Computed values

Within DFT-PBEsol, BiAsTe3 (P21/m) is found to have a shortest distance between two atoms of 2.770 Å.

Within DFT-PBEsol, lead replacing antimony (site 2 of 3) in a sheet of BiSb3SeTe5 (1-in-6 replacement) (remark: doubtful) is found to have a work function of 5.06 eV.

LaYSbO2 (I4mm) was studied in DFT-PBEsol (remark: without LO-TO splitting), where its highest zone-center phonon frequency equals 492 cm⁻¹.

A neutral gold-on-calcium antisite in Ca2AuGa (P4/mmm) (relative to the pure elements, supercell of 32 atoms) was studied in SevenNet-0 (machine-learned potential), where its formation energy equals 0.36 eV.

Within DFT-HSE06, antimony replacing bismuth (next to 4 Bi and 4 La) in LaGaBi2 (P6/mmm) (1-in-24 replacement) is found to have a density of states within about 0.4 eV of the Fermi level of 0.231 states/eV per atom.

Within DFT-HSE06, the neutral hydrogen interstitial in ordered Ga0.375Al0.625P0.25As0.75 (R3m) (relative to the pure elements, supercell of 48 atoms) (remark: doubtful: it includes the strain energy of another functional's geometry) is found to have a formation energy of 2.01 eV.

a (100)-oriented Zr2Zn3 surface (Fdd2) (9.3 Å thin film) was studied in r²SCAN+SOC (remark: doubtful: it includes the strain energy of another functional's geometry), where its surface energy equals 1.84 J/m².

Within N12-SX, a (001)-oriented α-cristobalite silica surface (P41212) (7.0 Å thin film) is found to have an electron affinity of 3.72 eV. Measurements on SiO2 (phase not stated) find an electron affinity of 0.9 eV.